{"compound": "monoclinic W2Rb2O7", "space_group": "#15", "system": "start: HSE06", "method": "GW (G₀W₀@HSE06)", "theoretical band gap Eg [eV]": 7.89}
{"compound": "cubic MgBa2SeO6", "space_group": "#225", "method": "r2SCAN", "theoretical band gap Eg [eV]": 1.53}
{"compound": "Al8Sb7P", "space_group": "F-43m", "method": "GW (G₀W₀@r²SCAN)", "theoretical band gap Eg [eV]": 1.50}
{"compound": "monoclinic Li3P11", "space_group": "#8", "method": "HSE06", "theoretical band gap Eg [eV]": 1.78}
{"compound": "cubic AlAgCs2F6", "space_group": "#225", "method": "HSE06", "theoretical band gap Eg [eV]": 5.70}
{"compound": "monoclinic Sc6O5", "space_group": "#12", "method": "r2SCAN", "theoretical band gap Eg [eV]": 0.00}
{"compound": "cubic ScRb3Cl6", "space_group": "#225", "method": "HSE06", "theoretical band gap Eg [eV]": 5.73}
{"compound": "Ni3Zn4", "space_group": "P63/m", "method": "r2SCAN", "theoretical band gap Eg [eV]": 0.00}